* the gas-phase reaction Ta(NEt)(OiPr)3 → Ta(NEt)H(OiPr)2 + Me2CO: ωB97M-V//PBE0-D3(BJ) (remark: not checked against measurements; the saddle lies below the separated products) one-step activation enthalpy at 298 K 182.7 kJ/mol, single-step Gibbs free energy barrier at 298 K and 1 bar 182 kJ/mol, single-step Gibbs free energy barrier at 500 K and 1 bar 181 kJ/mol, single-step Gibbs free energy barrier at 700 K and 1 bar 181 kJ/mol
* vapor-phase oxidative addition (OA) step Mo(C6H6)(CO)2 + NH3 → MoH(C6H6)(NH2)(CO)2: PBE0-D3(BJ)//ωB97X-D3(BJ) (remark: the same calculation in ωB97M-V missed its lab check on activation energies) ΔH‡(298 K) relative to separated reactants on the singlet surface 29.1 kJ/mol
* gas-phase reaction Ru(chd)(CO)2 + SiH3NHSiH3 → RuH(N(SiH3)2)(chd)(CO)2, second reactant: a molecular model of an imide bridge; surface modeled: silicon nitride; chd: 1,3-cyclohexadiene: r2SCAN-D4//ωB97X-D3(BJ) (remark: not checked against measurements; part of the path wasn't followed, so the barrier may be higher) ΔH‡(298 K) relative to separated reactants on the singlet surface 53.7 kJ/mol
* gas-phase reaction SnCl3(NMe2) → SnHCl3 + MeN=CH2: PBE0-D3(BJ) (remark: not checked against measurements) one-step activation enthalpy at 298 K 239.1 kJ/mol, single-step entropy of activation, ΔS‡, at 298 K and 1 bar -1 J/(mol K)
* gas-phase reaction BMe2(OEt) → BHMe2 + MeCHO: r2SCAN-D4//PBE0-D3(BJ) (remark: not checked against measurements) one-step activation enthalpy at 298 K 212.3 kJ/mol
* addition reaction MoO2Br2 + CH3OH → MoO(CH3O)(OH)Br2 in the gas phase: CCSD(T)//ωB97X-D3(BJ) (remark: not checked against measurements; its basis overbinds saddles with such heavy atoms, so the barrier is probably too low) ΔH‡(298 K) relative to separated reactants on the singlet surface 72.0 kJ/mol
* the gas-phase protolysis SiH2Cl2 + (CH3)2NNH2 → SiHCl2NHN(CH3)2 + H2: CCSD(T)//ωB97X-D3(BJ) (remark: the same calculation in ωB97M-V missed its lab check on activation energies) ΔH‡(298 K) relative to separated reactants on the singlet surface 145.7 kJ/mol
* reaction of MoO2I2 with SiH4 to form MoO2(SiH3)I and HI in the gas phase: r2SCAN-D4//ωB97X-D3(BJ) (remark: not checked against measurements) ΔH‡(298 K) relative to separated reactants on the singlet surface 152.5 kJ/mol